Simulation summary

According to r²SCAN+rVV10, Zn,W-codoped polar orthorhombic ZrO$_{2}$ (Pca2₁) with 6.25% Zn and 6.25% W on the cation sites (stress-free, one quasi-random Zr28Zn2W2O64 cell) has a Bader charge of Zn (average) of 1.41 e, a Bader charge of Zr (average) of 2.69 e, a Bader charge of W (average) of 3.14 e and a Bader charge of O (average) of -1.32 e.
According to r²SCAN+rVV10, Zn,Mo-codoped polar orthorhombic ZrO$_{2}$ (Pca2₁) with 6.25% Zn and 6.25% Mo on the cation sites (stress-free, one quasi-random Zr28Zn2Mo2O64 cell) has a Bader charge of Zn (average) of 1.41 e, a Bader charge of Zr (average) of 2.69 e, a Bader charge of Mo (average) of 2.85 e and a Bader charge of O (average) of -1.31 e.